First-principles data

orthorhombic Li$_{2}$HgSiSe$_{2}$Te$_{2}$ [Fmm2] was studied in PET-MAD-S 1.6 (machine-learned potential) (remark: without LO-TO splitting), where its maximum zone-center phonon frequency (no LO-TO splitting) equals 399 1/cm. Hg4SSeTe2 [I-42m, No. 121] (-2.4% uniaxial deformation along [110]) was studied in DFT (PBEsol) (remark: without LO-TO splitting), where its maximum zone-center phonon frequency (no LO-TO splitting) equals 239 1/cm. Within HSE06 hybrid DFT, LaCo2Ga [R-3m] (remark: without LO-TO splitting) is found to have a maximum zone-center phonon frequency (no LO-TO splitting) of 245 1/cm. trigonal Ga$_{3}$BN$_{2}$P$_{2}$ [P3m1] (on the lattice of Al3BN2P2) was studied in HSE06 hybrid DFT (remark: without LO-TO splitting), where its maximum zone-center phonon frequency (no LO-TO splitting) equals 927 1/cm.